DFT results

According to PBE0, C [R-3, No. 148] has a calculated lowest direct band-gap energy E_dir of 6.798 eV. As measured, C (diamond, Fd-3m) has a smallest direct gap of 7.3 eV (298 K).
According to PBE0@PBE, a sheet of Bi2P2SeTe2S3 has a calculated lowest direct band-gap energy E_dir of 2.207 eV.
According to PBEsol, ferroelectric LiNbO3 [R3c] (started as Cc) has a calculated lowest direct band-gap energy E_dir of 3.521 eV. As measured, LiNbO3 (R3c) has a smallest direct gap of 4.3 eV (single crystal, 298 K, direct transition).
According to HSE06@PBE, Cd2HgTe3 [I-4m2, No. 119] (remark: doubtful: the k-mesh, or the interpolation on it, may be too coarse) has a calculated lowest direct band-gap energy E_dir of 0.873 eV.